(0 1 0) Zr2Au3Al4 surface (space group Cmce) by r2SCAN -> γ_surf 1.7 J m-2
(1 0 0) RbAu2Bi4 surface (space group P4_2/mnm) by r2SCAN+rVV10 -> γ_surf 0.4 J m-2
(1 1 0) alpha-SrAl2O4 surface by r2SCAN -> γ_surf 1.5 J m-2
La2Ni3Ir (space group R-3m), (10-14) surface, no spin by r2SCAN -> γ_surf 1.3 J m-2
BaPd5Si2 (space group Immm), (001) surface by r2SCAN -> γ_surf 1.0 J m-2
KNa3Al4Te6 (space group C2/m), (021) surface by r2SCAN+rVV10 -> γ_surf 0.4 J m-2
(10-11) K3Mn2O8 surface (space group R-3m) by r2SCAN -> γ_surf 0.3 J m-2
La3Ni4Al7 (space group C2/m), (20-1) surface, no spin by r2SCAN+rVV10 -> γ_surf 1.4 J m-2
Bi14MoO24 (space group P1), (112) surface by r2SCAN -> γ_surf 0.2 J m-2
(11-20) CaGaGeH surface (space group P3m1) by r2SCAN -> γ_surf 0.9 J m-2
(1 1 0) Zn2Ge2SbAs3 surface (space group C2) by r2SCAN+rVV10 (remark: may be polar) -> γ_surf 0.9 J m-2
(3 1 0) HfZr3O surface (space group Pm-3m) by r2SCAN -> γ_surf 1.9 J m-2